DFT results

compound; system; functional; remark; result
Mo((CH3)3CN)2(N(CH3)2)2 adsorbed on Si-terminated Mo5Si3(110); -; detailed balance with unit sticking on rev-vdW-DF2; "this method missed its lab check on binding energies; some starts fell apart, so it may be short-lived"; "log10 of the thermal desorption rate constant k_des in s⁻¹ at 200 °C -0.3; log10 of the thermal desorption rate constant k_des in s⁻¹ at 300 °C 3.7; log10 of the thermal desorption rate constant k_des in s⁻¹ at 400 °C 6.4"
Si-I; Pt in an interstitial position (Ptᵢ), charge +1, spin 1/2, about C2h symmetry, nucleus: Si with 4 Si at 2.35 to 2.37 Å, 3.75 Å from the atom with the most spin, mean of 4 alike; HSE06; "probably depends on the cell's size; the isotropic part lacks core polarization"; "²⁹Si isotropic hyperfine coupling constant -5.40 MHz; b(²⁹Si) (A∥ = a + 2b) -1.78 MHz"
Mo(110) with a terrace F coverage of 3.6 nm⁻²; etch step *MoF2 + *F → MoF3(g) (the Mo is an adatom, and takes F from the terrace), 1.12 nm² slab cell; r2SCAN+rVV10; -; zero-point energy correction to the barrier height -0.02 eV
Ta substituting for one Al atom at a depth of 4.4 Å in Al/Ir-terminated IrAl(110); -; rev-vdW-DF2; this method missed its lab check on pure metals; substitutional energy of Ta at the Al site (μ_Ta and μ_Al from the pure solids) 1.30 eV
isolated neutral Au–Hg atom pair; lowest-energy spin-unrestricted solution found; scalar-relativistic r2SCAN; spin-contaminated, so the true ground state's may differ; "twice the total spin projection (2S_z) at 0.45 Å 1; twice the total spin projection (2S_z) at 1.2 Å 1"
CoCp2 adsorbed on bare Co(0001); coverage 1.19 per nm², intact; vdW-DF2; "the same calculation in r2SCAN+rVV10 missed its lab check; partly dissociated, with a bond stretched by over 18%; at best metastable, as a reacted form is lower in r2SCAN+rVV10"; adsorption energy, defined as E(adsorbate/surface) − E(surface) − E(free adsorbate) -0.47 eV
gas-phase dissociative electron attachment e⁻ + SnMeBr → SnMe⁻ + Br; -; B2GP-PLYP-D3(BJ)//ωB97X-D3(BJ); not checked against measurements; minimum energy thermochemically required for the reaction at 0 K 2.63 eV
gas-phase dissociative ionization e⁻ + n-Si4H10 → SiH3SiH2SiH2 + SiH3⁺ + 2 e⁻; parent molecule: tetrasilane; r2SCAN-D4//ωB97X-D3(BJ); not checked against measurements; minimum energy thermochemically required for the reaction at 0 K 11.28 eV